Calculated properties

DFT-r2SCAN gives zirconium diffusion by exchange with a vacancy in Mo₃Al (space group Pm3̄n, No. 223) (on Mo's site, paired with a vacancy of Mo, rich limits set by the pure elements or spontaneous vacancies, ignoring other compounds) (remark: this method missed its lab check; an upper bound; diffusion in real samples may be far faster) an activation energy of diffusion with equilibrium vacancies (Mo-rich) of 6.70 eV and an activation energy of diffusion with equilibrium vacancies (Al-rich) of 6.36 eV. DFT-r2SCAN gives antimony diffusion by exchange with a vacancy in titanium trialuminide (TiAl₃) (space group I4/mmm, No. 139) (on Al's site, paired with a vacancy of Al, rich limits set by the pure elements or spontaneous vacancies, ignoring other compounds) (remark: this method missed its lab check; an upper bound; diffusion in real samples may be far faster) an activation energy of diffusion with equilibrium vacancies (Ti-rich) of 2.65 eV and an activation energy of diffusion with equilibrium vacancies (Al-rich) of 3.23 eV. RPBE on r2SCAN geometries predicts that silver diffusion by exchange with a vacancy in rhodium aluminide (RhAl) (space group Pm3̄m, No. 221) (on Al's site, paired with a vacancy of Al, rich limits set by the pure elements or spontaneous vacancies, ignoring other compounds) (remark: the same calculation in r2SCAN missed its lab check; diffusion in real samples may be far faster) has an activation energy of diffusion with equilibrium vacancies (Rh-rich) of 2.40 eV and an activation energy of diffusion with equilibrium vacancies (Al-rich) of 3.98 eV. DFT-r2SCAN predicts that copper diffusion by exchange with a vacancy in ruthenium monosilicide (RuSi) (space group Pm3̄m, No. 221) (on Si's site, paired with a vacancy of Si, rich limits set by the pure elements or spontaneous vacancies, ignoring other compounds) (remark: this method missed its lab check; may not be converged with the cell's size; diffusion in real samples may be far faster) has an activation energy of diffusion with equilibrium vacancies (Ru-rich) of 2.57 eV and an activation energy of diffusion with equilibrium vacancies (Si-rich) of 2.84 eV. optB86b-vdW on r2SCAN geometries predicts that Mn migration by the vacancy mechanism in Ru2Al3 (space group I4/mmm) (on Ru's site, paired with a vacancy of Ru, rich limits set by the pure elements or spontaneous vacancies, ignoring other compounds) (remark: the same calculation in r2SCAN missed its lab check; an upper bound; diffusion in real samples may be far faster) has an activation energy of diffusion with equilibrium vacancies (Ru-rich) of 5.44 eV and an activation energy of diffusion with equilibrium vacancies (Al-rich) of 3.77 eV. PBEsol on r2SCAN geometries predicts that iridium diffusion by exchange with a vacancy in vanadium aluminium carbide (V₂AlC) (space group P6₃/mmc, No. 194) (on Al's site, paired with a vacancy of Al) (remark: the same calculation in r2SCAN missed its lab check; diffusion in real samples may be far faster) has an activation energy of diffusion with equilibrium vacancies (against bulk Al) of 4.14 eV. DFT-r2SCAN predicts that iron diffusion by exchange with a vacancy in hafnium(IV) carbide (HfC) (space group Fm3̄m, No. 225) (on Hf's site, paired with a vacancy of Hf, rich limits set by the pure elements or spontaneous vacancies, ignoring other compounds) (remark: this method missed its lab check; a lower path may be missing; diffusion in real samples may be far faster) has an activation energy of diffusion with equilibrium vacancies (Hf-rich) of 11.57 eV and an activation energy of diffusion with equilibrium vacancies (C-rich) of 10.12 eV. RPBE on r2SCAN geometries gives Be migration by the vacancy mechanism in W (space group Pm-3n) (on W's site, paired with a vacancy of W) (remark: the same calculation in r2SCAN missed its lab check on differences between solutes) an activation energy of diffusion with equilibrium vacancies of 5.81 eV and an activation energy of diffusion at a fixed vacancy concentration of 2.34 eV. RPBE on r2SCAN geometries predicts that potassium diffusion by exchange with a vacancy in tungsten monocarbide (WC) (space group P6̄m2, No. 187) (on W's site, paired with a vacancy of W, rich limits set by the pure elements or spontaneous vacancies, ignoring other compounds) (remark: the same calculation in r2SCAN missed its lab check; may not be converged with the cell's size; diffusion in real samples may be far faster) has an activation energy of diffusion with equilibrium vacancies (W-rich) of 7.88 eV and an activation energy of diffusion with equilibrium vacancies (C-rich) of 7.47 eV. RPBE on r2SCAN geometries gives yttrium diffusion by exchange with a vacancy in elemental ruthenium (Ru) (space group P6₃/mmc, No. 194) (on Ru's site, paired with a vacancy of Ru) (remark: the same calculation in r2SCAN missed its lab check on differences between solutes) an activation energy of diffusion with equilibrium vacancies of 3.93 eV and an activation energy of diffusion at a fixed vacancy concentration of 1.28 eV. RPBE on r2SCAN geometries predicts that tin diffusion by exchange with a vacancy in tantalum(IV) carbide (TaC) (space group Fm3̄m, No. 225) (on Ta's site, paired with a vacancy of Ta, rich limits set by the pure elements or spontaneous vacancies, ignoring other compounds) (remark: the same calculation in r2SCAN missed its lab check; diffusion in real samples may be far faster) has an activation energy of diffusion with equilibrium vacancies (Ta-rich) of 7.38 eV and an activation energy of diffusion with equilibrium vacancies (C-rich) of 6.97 eV. DFT-r2SCAN predicts that chromium diffusion by exchange with a vacancy in trimolybdenum silicide (Mo₃Si) (space group Pm3̄n, No. 223) (on Mo's site, paired with a vacancy of Mo, rich limits set by the pure elements or spontaneous vacancies, ignoring other compounds) (remark: this method missed its lab check; diffusion in real samples may be far faster) has an activation energy of diffusion with equilibrium vacancies (Mo-rich) of 4.87 eV and an activation energy of diffusion with equilibrium vacancies (Si-rich) of 4.43 eV. optB86b-vdW on r2SCAN geometries gives indium diffusion by exchange with a vacancy in molybdenum mononitride (MoN) (space group Pnma, No. 62) (on Mo's site, paired with a vacancy of Mo, axes b < c < a, rich limits set by the pure elements or spontaneous vacancies, ignoring other compounds) (remark: the same calculation in r2SCAN missed its lab check; the perfect host can distort, which makes this less sure; a structure wasn't relaxed in its final electronic state; diffusion in real samples may be far faster) an activation energy of diffusion with equilibrium vacancies (Mo-rich) of 3.57 eV and an activation energy of diffusion with equilibrium vacancies (N-rich) of 2.50 eV. DFT-r2SCAN gives Co migration by the vacancy mechanism in Ag (space group Fm-3m) (on Ag's site, paired with a vacancy of Ag) (remark: this method missed its lab check on differences between solutes) an activation energy of diffusion with equilibrium vacancies of 1.52 eV and an activation energy of diffusion at a fixed vacancy concentration of 0.67 eV. RPBE on r2SCAN geometries gives potassium diffusion by exchange with a vacancy in iridium(IV) oxide (IrO₂) (space group P4₂/mnm, No. 136) (on Ir's site, paired with a vacancy of Ir, rich limits set by the pure elements or spontaneous vacancies, ignoring other compounds) (remark: the same calculation in r2SCAN missed its lab check; a structure wasn't relaxed in its final electronic state; an upper bound; diffusion in real samples may be far faster) an activation energy of diffusion with equilibrium vacancies (Ir-rich) of 5.73 eV and an activation energy of diffusion with equilibrium vacancies (O-rich) of 3.90 eV. DFT-r2SCAN predicts that antimony diffusion by exchange with a vacancy in rhenium (Re) (space group P6₃/mmc, No. 194) (on Re's site, paired with a vacancy of Re) (remark: this method missed its lab check on differences between solutes) has an activation energy of diffusion with equilibrium vacancies of 4.69 eV and an activation energy of diffusion at a fixed vacancy concentration of 1.44 eV. PBEsol on r2SCAN geometries predicts that Hf migration by the vacancy mechanism in Ta2AlC (space group P63/mmc) (starting from Hf on Al's site and a vacancy of Al, whose lowest pair has Hf moved to Ta's site) (remark: the same calculation in r2SCAN missed its lab check; diffusion in real samples may be far faster) has an activation energy of diffusion with equilibrium vacancies (against bulk Al) of 4.13 eV. DFT-r2SCAN predicts that lanthanum diffusion by exchange with a vacancy in nickel disilicide (NiSi₂) (space group Fm3̄m, No. 225) (on Si's site, paired with a vacancy of Si, rich limits set by the pure elements or spontaneous vacancies, ignoring other compounds) (remark: this method missed its lab check; an upper bound; diffusion in real samples may be far faster) has an activation energy of diffusion with equilibrium vacancies (Ni-rich) of -1.01 eV and an activation energy of diffusion with equilibrium vacancies (Si-rich) of -0.84 eV. DFT-r2SCAN predicts that V(N)-mediated Bi(N) diffusion in TiTaN₂ (space group I4₁/amd, No. 141) (an ordered alloy) (remark: this method missed its lab check; diffusion in real samples may be far faster) has an activation energy of diffusion with equilibrium vacancies (against N2) of 4.12 eV. PBEsol on r2SCAN geometries predicts that magnesium diffusion by exchange with a vacancy in zirconium(IV) carbide (ZrC) (space group Fm3̄m, No. 225) (on Zr's site, paired with a vacancy of Zr, rich limits set by the pure elements or spontaneous vacancies, ignoring other compounds) (remark: the same calculation in r2SCAN missed its lab check; a lower path may be missing; diffusion in real samples may be far faster) has an activation energy of diffusion with equilibrium vacancies (Zr-rich) of 11.18 eV and an activation energy of diffusion with equilibrium vacancies (C-rich) of 10.21 eV. optB86b-vdW on r2SCAN geometries gives rhenium diffusion by exchange with a vacancy in titanium disilicide (TiSi₂) (space group Cmcm, No. 63) (on Ti's site, paired with a vacancy of Ti, axes a < c < b, rich limits set by the pure elements or spontaneous vacancies, ignoring other compounds) (remark: the same calculation in r2SCAN missed its lab check; an upper bound; diffusion in real samples may be far faster) an activation energy of diffusion with equilibrium vacancies (Ti-rich) of 7.12 eV and an activation energy of diffusion with equilibrium vacancies (Si-rich) of 5.43 eV. RPBE on r2SCAN geometries gives zinc diffusion by exchange with a vacancy in vanadium(III) nitride (VN) (space group P6̄m2, No. 187) (on N's site, paired with a vacancy of N, rich limits set by the pure elements or spontaneous vacancies, ignoring other compounds) (remark: the same calculation in r2SCAN missed its lab check; an upper bound; a structure wasn't relaxed in its final electronic state; diffusion in real samples may be far faster) an activation energy of diffusion with equilibrium vacancies (V-rich) of 3.29 eV and an activation energy of diffusion with equilibrium vacancies (N-rich) of 5.23 eV. RPBE on r2SCAN geometries predicts that zinc diffusion by exchange with a vacancy in titanium diboride (TiB₂) (space group P6/mmm, No. 191) (on Ti's site, paired with a vacancy of Ti, rich limits set by the pure elements or spontaneous vacancies, ignoring other compounds) (remark: the same calculation in r2SCAN missed its lab check; may not be converged with the cell's size; an upper bound; diffusion in real samples may be far faster) has an activation energy of diffusion with equilibrium vacancies (Ti-rich) of 9.84 eV and an activation energy of diffusion with equilibrium vacancies (B-rich) of 6.74 eV.